Computed values

With r2SCAN meta-GGA, we obtain for MgAu6In (space group I4/mmm) a real part of the dielectric function at 633 nm of -14 and an imaginary dielectric function ε2(633 nm) of 10.

With r2SCAN meta-GGA, we obtain for HfNiAl3 (space group Pnma, No. 62) a real part of the dielectric function at 633 nm of 3.1 and an imaginary dielectric function ε2(633 nm) of 22.

With r2SCAN meta-GGA, we obtain for Hf5Ru6In (space group Immm, No. 71) a real part of the dielectric function at 633 nm of 11 and an imaginary dielectric function ε2(633 nm) of 20.

Calculations on La4BiAs3 (space group Pmmm, No. 47) with r2SCAN+rVV10 yield a real part of the dielectric function at 633 nm of 7.9 and an imaginary dielectric function ε2(633 nm) of 8.4.

Calculations on NbNi4Pd (space group F-43m, No. 216) with r2SCAN meta-GGA yield a real part of the dielectric function at 633 nm of -7.2 and an imaginary dielectric function ε2(633 nm) of 29.

Calculations on HfTiCu (space group I4mm, No. 107) with r2SCAN meta-GGA yield a real part of the dielectric function at 633 nm of 5.9 and an imaginary dielectric function ε2(633 nm) of 27.

Calculations on Ta4InSiC2 (space group P-6m2, No. 187) with r2SCAN meta-GGA yield a real part of the dielectric function at 633 nm of 1.8 and an imaginary dielectric function ε2(633 nm) of 21.

Calculations on CaScAuZn (space group P4mm, No. 99) with r2SCAN meta-GGA yield a real part of the dielectric function at 633 nm of -5.3 and an imaginary dielectric function ε2(633 nm) of 9.8.